Calculated properties

Rh(211) precovered with 7.9 NH/nm² and bearing adsorbed Rh(C2H4)2(acac), 1.78 nm² cell, acac: acetylacetonate; rev-vdW-DF2; length of the longest Rh-C bond within the adsorbed species: 2.13 Å; longest intra-adsorbate C-C bond length: 1.51 Å; length of the longest Rh-O bond within the adsorbed species: 2.07 Å; length of the longest C-O bond within the adsorbed species: 1.29 Å